Computed values

## gas-phase reaction GaH2(NEtMe) → GaH + HNEtMe
r2SCAN-D4//PBE0-D3(BJ) results
remark: not checked against measurements
single-step enthalpy barrier at 298 K: 227.9 kJ/mol

## the gas-phase abstraction TiF4 + SiH3 → TiF3 + SiH3F
ωB97X-D3(BJ) results
reaction entropy ΔS_r (298 K, 1 bar): 16.4 J/(mol K)
ZPE correction to ΔH_rxn: 6.9 kJ/mol

## reaction WH2Cp2* → WH2(cyclo[CCHCHCHCH])(Cp)* + H* on W(110)
harmonic transition-state theory on RPBE//rev-vdW-DF2 results
remark: it probably has a faster way to split
log10 k_fwd (s⁻¹) at 200 °C: 6.3
log10 k_fwd (s⁻¹) at 300 °C: 7.6
log10 k_fwd (s⁻¹) at 400 °C: 8.5
log₁₀(k_−1/s⁻¹), reverse step, per site with θ = 1 for each reacting adsorbate, T = 300 °C: -0.5
log10 of the reactive sticking coefficient at 300 °C: 0.0

## zinc-blende SiGe in No. 216, tantalum at the silicon position (TaSi), atomically ordered alloy, net magnetization 1 μB/cell (q = 0), 2 μB/cell (q = -1)
DFT-r2SCAN results
remark: this method missed its lab check
charge-state transition level (1-/0) referenced to the VBM: 0.41 eV
charge-state transition level (1-/0) under the CBM: 0.37 eV

## SiMe4 adsorbed on bare Ir(111), coverage 0.98 per nm², intact
vdW-DF2 results
remark: the same calculation in r2SCAN+rVV10 missed its lab check
binding energy to the surface (negative if bound): -0.40 eV

## SrTiO3 perovskite with 2 H_i and 1 V_Sr per 4 f.u., most stable configuration found, fully relaxed, monoclinic Cm, pseudocubic a ≤ b ≤ c
DFT (LDA) results
remark: the same calculation in PBEsol on the r2SCAN+rVV10 structure missed its lab check
optical dielectric constant ε_opt (E ∥ a): 6.21
high-frequency dielectric constant along b: 5.61
high-frequency relative permittivity parallel to the c axis: 5.08

## oxygen vacancy in amorphous In–Ga–Zn–O (In:Ga:Zn = 1:1:2), model 4 (162 atoms/cell)
HSE06 (relaxed in HSE06) results
remark: a learned potential made the glass; not checked against measurements; corrected for the glass's own relaxation
long-range E_m from the lowest-energy site in the +2 charge state: 1.07 eV

## layered hexagonal Al0.83Sc0.17N (held flat) where O fills 12.5% of the anion sites and compensating vacancies fill 4.17% of the cation sites, fully relaxed Al38Sc8N42O6 supercell, one special quasi-random structure
DFT-PBEsol results
remark: not checked against measurements
E − E_wz: 90.6 meV per formula unit

## electron-impact fragmentation of AlCl(SH) gas into the positive ion AlCl⁺ and the negative ion SH⁻
ωB97M-V//ωB97X-D3(BJ) results
remark: not checked against measurements
0 K thermochemical limit for the reaction: 8.86 eV

## amorphous InGaO_x (In/Ga = 1/1), Ga atom (bonded to 4 O; 3.69 Å from the defect) at an O vacancy (charge 0; the missing O was bonded to 2 In and 1 Ga; nearest metals In at 1.6 Å, In at 1.8 Å, Ga at 2.2 Å, Ga at 3.6 Å and Ga at 3.7 Å)
LAK on r2SCAN geometries results
remark: such values missed their lab check; a learned potential made the glass
gallium-71 quadrupolar coupling C_Q: 22.4 MHz

## EtOH adsorbed on Si(111), with one H on each top Si atom, coverage 0.87 × 10¹⁴ cm⁻², molecular state
ωB97M-V//r2SCAN+rVV10 results
remark: not checked against measurements
binding energy to the surface (negative if bound): -0.25 eV

## cyclo[CH(SiCl3)CHCHCHCH]* → cyclo[CH(SiCl2)CHCHCHCH]* + Cl* on the Si-terminated (110) surface of Mo3Si
optB88-vdW//rev-vdW-DF2 results
remark: the same calculation in rev-vdW-DF2 missed its lab check; DFT didn't follow the whole path
activation barrier relative to the adsorbed reactant: 0.67 eV
energy of the activated complex relative to the reactant in the gas phase: -0.22 eV

## the gas-phase dissociative electron attachment e⁻ + ZrBr3 → ZrBr2 + Br⁻
ωB97M-V//ωB97X-D3(BJ) results
remark: not checked against measurements
0 K thermochemical limit for the reaction: 1.25 eV

## aqueous conversion of [Cu(C2H7NO)(H2O)2]⁺ (T-shaped, singlet, ligand bound by 1 amine N, protonated at alcohol O) to [Cu(C2H7NO)(H2O)3]⁺ (seesaw, singlet, ligand bound by 1 amine N, protonated at alcohol O), balanced by liquid water; ligand, in any protonation state: ethanolamine
LC-ωPBE-D3(BJ)/SMD//B3LYP-D4 with no outer waters results
remark: not checked against measurements
ΔG° at 25 °C: 15.6 kJ/mol

## amorphous 1:3:2 indium-gallium-zinc oxide, Zn atom (neighbours O at 1.92, 1.94 and 2.09 Å; H at 1.66 Å; nearest metal Ga at 2.80 Å; 1.66 Å from the defect) at an O vacancy holding one H (charge 0; as H on metal; the missing O was bonded to 2 Ga and 1 Zn; nearest metals Ga at 1.7 Å, Ga at 1.8 Å, Zn at 2.0 Å, Ga at 3.5 Å and Zn at 3.6 Å)
DFT-r2SCAN results
remark: not checked against measurements; a learned potential made the glass; the isotropic part lacks core polarization; this form is never the stable one in HSE06
A_iso(⁶⁷Zn): 13.5 MHz
principal value of A(⁶⁷Zn) with the smallest magnitude: 8.5 MHz
⁶⁷Zn hyperfine principal value (intermediate in magnitude): 13.3 MHz
largest-magnitude principal component of the zinc-67 hyperfine interaction: 18.8 MHz

## bare (0001) face of ruthenium, reaction [C5H7O2]* + Ru(tmm)(CO)3 → [C5H7O2]Ru(tmm)(CO)2* + CO (Ru(tmm)(CO)3 = tricarbonyl(trimethylenemethane)ruthenium) at a full inhibitor layer of acetylacetone (enol) (bound by Hacac → C5H7O2* + ½ H2; 2.5 per nm²), less one molecule per cell,, supercell area 1.57 nm², p_gas = 10 Pa
transition-state theory on optB88-vdW//r2SCAN+rVV10 results
remark: not checked against measurements; from a constrained structure, not a true saddle; the top may be a constrained point on the way into the layer; with estimated vibrations
log10 k_fwd (k_fwd in s⁻¹, adsorbed reactant) at 250 °C: 3.5

## anatase titania, hydrogen-yttrium pair (H_i–Y_Ti), lowest-energy structure taken separately for each charge
DFT-HSE06 results
remark: not checked against measurements
Ω_rel at q = 0: 17.0 Å3
dE_f/dε for biaxial strain in the (001) plane, tension positive, q = 0: -220 meV/%
dE_f/dε for uniaxial stress ∥ [100] (ε > 0 in tension, q = 0, min. over orientations): -131 meV/%
strain sensitivity of the defect formation energy under [100] uniaxial tensile stress, signed maximum over orientations (q = 0): -44 meV/%

## CoO(CH2CHCH2)(ads) → CoO(ads) + CH2CHCH2(ads) on Co(0001)
rev-vdW-DF2 results
remark: this method puts whole depositions too far uphill
surface reaction energy ΔE, each adsorbate in its own cell: 0.27 eV

## Cu substituting for Sc at the Σ11 (113)[1-10] symmetric tilt grain boundary in L12 Al3Sc, 1.81 solutes per nm² of boundary
r2SCAN + Landauer transport results
remark: this method missed its lab check on pure metals' clean boundaries; may not be converged
excess specific resistance relative to the clean boundary: -0.2 fΩ m²
ASR (area-specific resistance): 1.54 fΩ m²
mean reflection coefficient for electrons: 46.9 %
Landauer conductance per unit area: 0.3040 ×10¹⁵ S/m²

## CoCp(CO)2 adsorbed on bare C54-TiSi2(001), coverage 0.64 × 10¹⁴ cm⁻², molecular state
r2SCAN+rVV10 results
remark: the thin slab distorts; the surface is metastable, as it has a lower form; at best metastable, as a reacted form is lower in r2SCAN+rVV10; a bond of the surface opens
minimum Co-Ti distance between adsorbate Co and surface Ti: 2.69 Å
minimum Co-Si distance between adsorbate Co and surface Si: 2.54 Å
minimum C-Ti distance between adsorbate C and surface Ti: 2.12 Å
minimum C-Si distance between adsorbate C and surface Si: 1.88 Å
minimum O-Ti distance between adsorbate O and surface Ti: 2.04 Å
minimum O-Si distance between adsorbate O and surface Si: 1.78 Å

## α-Al2O3 in R-3c, Ga on Al's site, neutral, 1e20 defects/cm³, averaged over directions
HSE06 (partly with r2SCAN force constants) + T-matrix and Boltzmann transport results
remark: the same calculation in r2SCAN missed its lab check
lattice thermal conductivity κ_L at 300 K in the mass-only approximation for defect scattering: 32.7 W/m·K
phonon thermal conductivity at 300 K with defect-induced force-constant changes but no mass difference: 36.9 W/m·K

## P-doped SiGe (F-43m, 7.3×10²⁰ cm⁻³, 3.12% of Si sites substituted), ordered alloy, neutral dopants in a periodic supercell, undoped r2SCAN lattice parameters, without SOC
LAK on r2SCAN geometries results
remark: not checked against measurements
dopant-induced VB edge shift (host-core reference): -0.057 eV
Bloch character retained by the valence band edge: 99 %
phosphorus character of the valence band edge: 1.4 %
doping-induced conduction band edge shift (aligned at the host cores): -0.065 eV
spectral weight retained by the conduction band edge: 95 %
P character at the bottom of the conduction band: 5.3 %

## Sn(NMe2)4 adsorbed on α-cristobalite SiO2(101) with 2.4 OSiMe3 and 2.4 OH per nm², coverage 0.61 × 10¹⁴ cm⁻², molecular state
HSE06-D3//r2SCAN+rVV10 results
remark: not checked against measurements; one of several forms of this termination; at best metastable, as a reacted form is lower in r2SCAN+rVV10
binding energy to the surface (negative if bound): -0.81 eV

## gas-phase reaction SiCl2F2 → SiClF2 + Cl
r2SCAN+rVV10//PBE0-D3(BJ) results
reaction enthalpy at 298 K: 471.0 kJ/mol